{"formula": "Al-doped Si3Ge (P-4m2, 6.25% of Ge sites substituted, 7.5×10²⁰ cm⁻³)", "case": "long-range-ordered alloy, regularly spaced neutral dopants, constrained to the pristine r2SCAN cell, no SO coupling", "xc": "TASK on r2SCAN geometries", "remark": "not checked against measurements", "Fermi level position below the VBM in a rigid-band model of the undoped host with the same number of holes [eV]": 0.318, "N(EF) of the undoped host with rigid bands at the same hole concentration [per eV per cm³]": 4e+21}
{"formula": "hexagonal SiC (4H, P6₃mc) containing 3.8×10²⁰ Al atoms/cm³ in place of 0.781% of the Si atoms", "case": "periodically repeated neutral dopants, h site coordinated by 4 C, r2SCAN lattice constants of the pristine host, site symmetry 3m, no SOC", "xc": "r²SCAN", "remark": "not checked against measurements; another form is close in energy, and other methods may prefer it", "EV − EF (undoped host with the same number of holes in jellium) [eV]": 0.085}
{"formula": "2H-WS2 (P63/mmc) substitutionally doped with nitrogen to 5.7×10²⁰ cm⁻³ (1.56% of the sulfur sites)", "case": "non-SOC calculation, bulk layered phase, ordered array of charge-neutral dopants, undoped lattice constants from r2SCAN+rVV10", "xc": "LAK on r2SCAN+rVV10 geometries", "remark": "not checked against measurements", "Fermi level position below the valence band maximum [eV]": 0.276, "depth of the Fermi level below the CBM [eV]": 1.377}
{"formula": "2H-MoSe2 (P63/mmc) substitutionally doped with arsenic to 5.0×10²⁰ cm⁻³ (1.56% of the selenium sites)", "case": "non-SOC calculation, bulk layered phase, ordered array of charge-neutral dopants, undoped lattice constants from r2SCAN+rVV10", "xc": "LAK on r2SCAN+rVV10 geometries", "remark": "not checked against measurements; the sampled k-points may miss some valleys", "EV − EF (undoped host with the same number of holes in jellium) [eV]": 0.243}
{"formula": "In-doped Si3Ge (P-4m2, 0.694% of Si sites substituted, 2.5×10²⁰ cm⁻³)", "case": "ordered alloy, periodic array of neutral dopants, site beside 2 Si and 2 Ge, at the undoped r2SCAN lattice, site symmetry mm2, no spin-orbit coupling", "xc": "LAK on r2SCAN geometries", "remark": "not checked against measurements; another form is close in energy, and other methods may prefer it", "Fermi level position below the VBM in a rigid-band model of the undoped host with the same number of holes [eV]": 0.143, "N(EF) of the undoped host with rigid bands at the same hole concentration [per eV per cm³]": 2.9e+21}
{"formula": "3C-SiC (F-43m) with Ga on 0.926% of the Si sites (4.5×10²⁰ cm⁻³)", "case": "periodic array of neutral dopants, at the undoped r2SCAN lattice, no spin-orbit coupling", "xc": "LAK on r2SCAN geometries", "remark": "not checked against measurements", "Fermi level position below the valence band maximum [eV]": 0.053, "depth of the Fermi level below the CBM [eV]": 2.140}
{"formula": "SiGe (F-43m) at a substitutional In doping level of 3.7×10²⁰ cm⁻³ (Si-site dopant fraction x = 1.56%)", "case": "long-range-ordered alloy, regularly spaced neutral dopants, constrained to the pristine r2SCAN cell, no SO coupling", "xc": "r²SCAN", "remark": "not checked against measurements", "Fermi level position below the VBM in a rigid-band model of the undoped host with the same number of holes [eV]": 0.190, "N(EF) of the undoped host with rigid bands at the same hole concentration [per eV per cm³]": 3e+21}
{"formula": "InP (F-43m) at a substitutional Be doping level of 7.3×10²⁰ cm⁻³ (In-site dopant fraction x = 3.7%)", "case": "periodic impurity array (q = 0), undoped r2SCAN+rVV10 latt. params., w/o SOC", "xc": "r²SCAN", "remark": "not checked against measurements", "Fermi level position below the VBM in a rigid-band model of the undoped host with the same number of holes [eV]": 0.196, "N(EF) of the undoped host with rigid bands at the same hole concentration [per eV per cm³]": 5.7e+21}
{"formula": "InP (F-43m) with C on 1.56% of the P sites (3.1×10²⁰ cm⁻³)", "case": "periodic array of neutral dopants, at the undoped r2SCAN+rVV10 lattice, no spin-orbit coupling", "xc": "r²SCAN", "remark": "not checked against measurements", "EV − EF (undoped host with the same number of holes in jellium) [eV]": 0.112}
{"formula": "InAs (F-43m) with Si on 6.25% of the As sites (1.1×10²¹ cm⁻³)", "case": "periodic array of neutral dopants, at the undoped r2SCAN+rVV10 lattice, no spin-orbit coupling", "xc": "HSE06 on r2SCAN geometries", "remark": "not checked against measurements", "Fermi level position below the valence band maximum [eV]": 0.273, "depth of the Fermi level below the CBM [eV]": 0.659}
{"formula": "InAs (F-43m) at a substitutional Be doping level of 5.6×10²⁰ cm⁻³ (In-site dopant fraction x = 3.12%)", "case": "periodic impurity array (q = 0), undoped r2SCAN+rVV10 latt. params., w/o SOC", "xc": "TASK on r2SCAN geometries", "remark": "not checked against measurements", "EV − EF (undoped host with the same number of holes in jellium) [eV]": 0.187}
{"formula": "GaAs (F-43m) at a substitutional Mg doping level of 8.1×10²⁰ cm⁻³ (Ga-site dopant fraction x = 3.7%)", "case": "periodically repeated neutral dopants, lattice constants fixed at the undoped r2SCAN values, no SOC", "xc": "HSE06 on r2SCAN geometries", "remark": "not checked against measurements", "Fermi level position below the VBM in a rigid-band model of the undoped host with the same number of holes [eV]": 0.255, "N(EF) of the undoped host with rigid bands at the same hole concentration [per eV per cm³]": 5e+21}